## BaGa3Cr9O19 (P63mc)
r²SCAN+U results
calculated electronic band gap: 2.3 eV

## Ba2Pt3RuO12 (R-3m, No. 166)
DFT-r2SCAN results
formation energy: -1.3 eV/atom